DFT results

## orthorhombic CdNaK2Br5 (Cmc2_1, #36)
hybrid DFT (HSE06) results
calculated E_g^dir: 3.93 eV
calculated band gap including spin-orbit coupling: 3.82 eV
calculated lowest direct bandgap including spin-orbit interaction: 3.83 eV

## orthorhombic CuSr2TeS5 (Cmc2_1, #36)
hybrid DFT (HSE06) results
calculated E_g^dir: 1.14 eV
calculated band gap including spin-orbit coupling: 0.97 eV

## trigonal ScMnLiCl6 (P-31c, #163)
hybrid DFT (HSE06) results
calculated E_g^dir: 4.88 eV

## rhombohedral HgAg2SrBr6 (R3, #146)
r2SCAN+rVV10 results
calculated E_g^dir: 1.31 eV
calculated band gap including spin-orbit coupling: 1.30 eV

## monoclinic Co6Zn4MgO16 (Cm, #8)
hybrid DFT (HSE06) results
calculated E_g^dir: 1.55 eV

## monoclinic TeCl (C2/m, #12)
hybrid DFT (HSE06) results
calculated E_g^dir: 1.58 eV
calculated band gap including spin-orbit coupling: 1.49 eV
calculated lowest direct bandgap including spin-orbit interaction: 1.53 eV

## monoclinic ScYO2S (P2_1/m, #11)
hybrid DFT (HSE06) results
calculated E_g^dir: 4.54 eV
calculated band gap including spin-orbit coupling: 3.98 eV

## triclinic C12H24Ca2N6NiO24 (P-1, #2)
r2SCAN+U+rVV10 results
calculated E_g^dir: 2.64 eV

## monoclinic Au2Cs4O (C2/m, #12)
hybrid DFT (HSE06) results
calculated E_g^dir: 1.86 eV
calculated band gap including spin-orbit coupling: 1.66 eV
calculated lowest direct bandgap including spin-orbit interaction: 1.83 eV

## orthorhombic indium tungstate
hybrid DFT (HSE06) results
calculated E_g^dir: 6.18 eV
calculated band gap including spin-orbit coupling: 6.12 eV
calculated lowest direct bandgap including spin-orbit interaction: 6.15 eV

## orthorhombic K3ZnNO3Cl4 (Pnma, #62)
hybrid DFT (HSE06) results
calculated E_g^dir: 5.49 eV
calculated band gap including spin-orbit coupling: 5.49 eV

## rhombohedral ordered Mg2Ge0.5Si0.5 (R-3m, #166)
hybrid DFT (HSE06) results
calculated E_g^dir: 1.32 eV
calculated band gap including spin-orbit coupling: 0.48 eV